Simulation summary

Compound; Functional; Electronic DOS in a window of about ±0.2 eV centered on the Fermi energy [states/eV per atom]; Mean carrier speed at the Fermi energy [10⁵ m/s]; Melting point [K]; experimental value
fcc Rh; r2SCAN; 1.264; 6.304; 1934; melting point 2236 K (IPTS-68 scale)